antipolar orthorhombic (Pbca) HfO2 with C on 12.5% of the cation sites (stress-free, one quasi-random Hf28C4O64 cell) was studied in PBEsol (remark: not checked against measurements), where its energy relative to the monoclinic phase equals 83.7 meV per formula unit.
Within PBEsol, the non-polar Pbcn phase of Hf0.5Zr0.5O2 with 37.5% of the cations replaced by Sn (no applied stress, one SQS realization with cell contents Sn12Hf10Zr10O64) (remark: not checked against measurements; the monoclinic phase is strongly distorted) is found to have an energy relative to the monoclinic phase of 8.5 meV per formula unit.
Within r2SCAN+rVV10, Sn:ZrO2 in the antipolar Pbca phase, 37.5 cation% Sn (no applied stress, one SQS realization with cell contents Zr20Sn12O64) (remark: not checked against measurements; the monoclinic phase is strongly distorted) is found to have an energy relative to the monoclinic phase of 48.7 meV per formula unit.
Ge:ZrO2 in the antipolar Pbca phase, 12.5 cation% Ge (no applied stress, one SQS realization with cell contents Zr28Ge4O64) was studied in LDA (remark: not checked against measurements; the monoclinic phase is strongly distorted), where its energy relative to the monoclinic phase equals 51.2 meV per formula unit.
non-polar orthorhombic (Pbcn) HfO2 with Sn on 37.5% of the cation sites (stress-free, one quasi-random Hf20Sn12O64 cell) was studied in r2SCAN+rVV10 (remark: not checked against measurements; the monoclinic phase is strongly distorted), where its energy relative to the monoclinic phase equals -19.8 meV per formula unit.
Within PBEsol, antipolar orthorhombic (Pbca) ZrO2 doped with 18.8 cat.% La, charge-compensated by oxygen vacancies on 4.69% of the O sites (no applied stress, one SQS realization with cell contents Zr26La6O61) (remark: not checked against measurements) is found to have an energy relative to the monoclinic phase of -9.2 meV per formula unit.
Within r2SCAN+rVV10, tetragonal (P42/nmc) ZrO2 with La on 12.5% of the cation sites and compensating vacancies on 3.12% of the O sites, with the dopants filling adjacent cation planes in turn, normal to the polar phase's c axis (stress-free, Zr28La4O62 cell) (remark: this method missed its lab check; the tetragonal cell is distorted, and is tetragonal only on average) is found to have an energy relative to the monoclinic phase of -50.5 meV per formula unit.
the non-polar Pbcn phase of HfO2 with 18.8% of the cations replaced by Ge (no applied stress, one SQS realization with cell contents Hf26Ge6O64) was studied in PBEsol (remark: not checked against measurements; the monoclinic phase is strongly distorted), where its energy relative to the monoclinic phase equals 40.0 meV per formula unit.
P-doped t-Hf0.5Zr0.5O2 (P42/nmc) with 12.5% of cation sites substituted and 3.12% of cation sites vacant for charge compensation (no applied stress, one SQS realization with cell contents Zr14Hf13P4O64) was studied in r2SCAN+rVV10 (remark: this method missed its lab check; the tetragonal cell is distorted, and is tetragonal only on average), where its energy relative to the monoclinic phase equals -69.1 meV per formula unit.
Within r2SCAN+rVV10, the non-polar Pbcn phase of Hf0.5Zr0.5O2 with 18.8% of the cations replaced by Si (no applied stress, one SQS realization with cell contents Hf13Zr13Si6O64) (remark: not checked against measurements; the monoclinic phase is strongly distorted) is found to have an energy relative to the monoclinic phase of 42.6 meV per formula unit.
antipolar orthorhombic (Pbca) ZrO2 with Gd on 12.5% of the cation sites, Ce on 6.25% of the cation sites and compensating vacancies on 3.12% of the O sites (stress-free, one quasi-random Zr26Gd4Ce2O62 cell) was studied in r2SCAN (remark: not checked against measurements; the antipolar phase is strongly distorted), where its energy relative to the monoclinic phase equals 7.5 meV per formula unit.
Within PBEsol, antipolar o-HfO2 (Pbca) containing 12.5 cation% Si in successively filled adjacent cation layers perpendicular to [010] of the polar phase (σ = 0, Hf28Si4O64 supercell) (remark: not checked against measurements; the monoclinic phase is strongly distorted) is found to have an energy relative to the monoclinic phase of 129.2 meV per formula unit.